[r2SCAN] amorphous InGaZnO4 (cooled at 270 K/ps), H atom (neighbours Ga at 1.70 Å (which has 3 O), Zn at 1.76 Å (3 O); nearest O at 2.59 and 2.73 Å) at an O vacancy holding one H (charge -1; as H on metal; the missing O was bonded to 1 In, 1 Ga and 2 Zn; nearest metals Ga at 1.9 Å, Zn at 2.1 Å, In at 2.3 Å, Ga at 2.4 Å and Zn at 2.5 Å) (remark: such values missed their lab check, which had only other elements; a learned potential made the glass; metals trap two of the electrons, and in HSE06 such forms are almost never as stable as charge +1): ²H NMR quadrupolar coupling parameter C_Q = 0.067 MHz, η (EFG) = 0.18